DFT results

Within HSE06, a neutral Co-on-Cu antisite in NbCo4Cu (F-43m) (24-atom cell) is found to have a density of states within about 0.4 eV of the Fermi level of 0.380 states/eV per atom, a spin polarisation near the Fermi level of -18.48 %, a net spin moment of the cell of 25.92 μB and a largest spin moment on one atom of 2.017 μB.
Within r2SCAN+rVV10, SnMoS₃Se (No. 12) is found to have a density of states within about 0.4 eV of the Fermi level of 0.409 states/eV per atom.
Within r2SCAN+SOC, Mg₁₄InGa (No. 123) (remark: doubtful) is found to have a density of states within about 0.4 eV of the Fermi level of 0.346 states/eV per atom.
LaAg₅Zn₇ (No. 5) was studied in HSE06, where its density of states within about 0.4 eV of the Fermi level equals 0.391 states/eV per atom.
Mg₃RuPd₂InGe₂ (No. 38) was studied in PBEsol, where its density of states within about 0.4 eV of the Fermi level equals 0.407 states/eV per atom, its shear modulus (Hill average) equals 40.47 GPa, its Young's modulus (Hill average) equals 107.7 GPa, its highest zone-centre vibration of the computed cell equals 292.4 cm⁻¹, its energy of mixing from Mg3RuPd2Ge3 and Mg3RuPd2In3 in the P-62m structure equals -4.523 meV/atom and its Poisson's ratio (Hill average) equals 0.331.
Within AM05, Bi substituting for Sn in Ba4LaSn3O12 (Im-3m) (1 in 6) is found to have a density of states within about 0.4 eV of the Fermi level of 0.486 states/eV per atom.
Neutral N in an interstitial position in RuCo₂NiAl₄ (No. 123) (simulation box of 32 atoms) was studied in r2SCAN, where its density of states within about 0.4 eV of the Fermi level equals 0.396 states/eV per atom.
HfIn7Bi8 (C2) (far pair) was studied in HSE06, where its density of states within about 0.4 eV of the Fermi level equals 0.406 states/eV per atom.